First-principles data

formula & symmetry & functional & result \\
\hline
AuPtHf$_2$ & #65 & DFT-LDA & calculated band gap 0.00 eV \\
Al$_2$MgSe$_4$ & #82 & SOGGA & elastic constant C13 31.80 GPa; elastic constant C33 48.64 GPa; elastic constant C44 29.74 GPa; Poisson's ratio (Hill average) 0.281; longitudinal speed of sound in a polycrystal 3.996 km/s; transverse speed of sound in a polycrystal 2.204 km/s \\